crystal	system	theory	remark	mean Born effective charge of Ta along a [e]	mean Born effective charge of Ta along b [e]	mean Born effective charge of Ta along c [e]	mean Born effective charge of O along a [e]	mean Born effective charge of O along b [e]	mean Born effective charge of O along c [e]
rutile TiO2 codoped with 1 Ca_Ti and 2 Ta_Ti per 16 f.u.	lowest-energy configuration in the search, zero-stress geometry, symmetry P1, a ≤ b along the parent rutile axes	PBEsol on r2SCAN+rVV10 geometries	not checked against measurements; the rutile cell can't hold a distortion that may lower it	7.55	7.75	8.32	-3.00	-3.00	-3.58
TiO2 (anatase, 8 f.u.) with Ti partially replaced by 1 Gd and 1 Ta	most stable configuration found, fully relaxed cell, P1 symmetry, ideal anatase axes with a ≤ b	PBEsol on r2SCAN+rVV10 geometries	not checked against measurements	8.83	7.16	7.07	-3.13	-3.02	-2.67